DFT results

* theta-alumina, vacant Al site (Va_Al), charge 0, spin 3/2, on the Al site with 4 O at a mean 1.77 Å, about C2 symmetry, nucleus: Al with 6 O at 1.86 to 2.03 Å, 4.35 Å from the atom with the most spin, mean of 2 alike: HSE (remark: the ground state is unsure) aluminum-27 nuclear quadrupole coupling eQV_zz/h -5.17 MHz, quadrupole asymmetry parameter 0.46, local spin population from Voronoi analysis -0.003 electrons, site-projected net spin of s character (PAW sphere) -0.001 electrons, Np↑ − Np↓ in the atom's PAW sphere -0.002 electrons
* aluminum nitride (AlN), substitutional P impurity at the N site (P_N), charge +3, spin 1/2, about C1 symmetry, nucleus: Al with 4 N at 1.87 to 1.91 Å, 4.98 Å from the atom with the most spin: r²SCAN on HSE06 geometries (remark: a lower, rearranged state exists; the sign means little, as η is near 1) aluminum-27 nuclear quadrupole coupling eQV_zz/h 3.32 MHz